Simulation summary

Al on Ge's site next to F on O's site in alpha-quartz GeO2 (space group P3121) was studied in r2SCAN meta-GGA (remark: Al_Ge–F_O(-2) is lower with its parts further apart), where its metastable transition level above valence band (-1/-2) equals 4.31 eV. A N–Li defect pair (N_O–Li_i) in m-HfO2 was studied in HSE06 hybrid DFT (remark: some electrons of N_O–Li_i(-2) may be the host's own), where its metastable transition level above valence band (-1/-2) equals 5.61 eV and its metastable transition level below conduction band (-1/-2) equals 0.08 eV.